Simulation summary

We ran DFT (PBE) on Hf3Ni2Ge3 in Cmcm and found that its largest on-site spin moment is 0.000 μ_B.

We ran DFT (PBE) on GdCuPb in P63/mmc and found that its largest on-site spin moment is 6.797 μ_B.

When a freestanding sheet of ordered VS1.5Se0.5 is calculated with HSEsol, the largest on-site spin moment is 1.145 μ_B.

We ran DFT (PBE) on F6K2MnNa in I4/mmm (+2.4% biaxial strain parallel to (001), zero out-of-plane strain) and found that its largest on-site spin moment is 3.610 μ_B, its strain energy is 3.844 meV atom⁻¹ and its average in-plane normal stress (+ tensile, − compressive) is 1.998 GPa.

We ran DFT (LDA) on manganese(II) bromide in P-3m1 (remark: not the ground state) and found that its largest on-site spin moment is 4.276 μ_B. As measured, MnBr2 (P-3m1) has an ordered moment of 5 μB (trigonal, for Mn, 1.35 K).

When MnNa2O5Si in P4/nmm is calculated with DFT (r2SCAN), the largest on-site spin moment is 2.740 μ_B.

We ran DFT (PBEsol) on ordered MnHf0.5Ti0.5O3 in R3 ((0001) in-plane biaxial strain of -1%) and found that its largest on-site spin moment is 4.439 μ_B.

We ran DFT (PBE) on BaIn9Ni2 in P6/mmm and found that its largest on-site spin moment is 0.000 μ_B.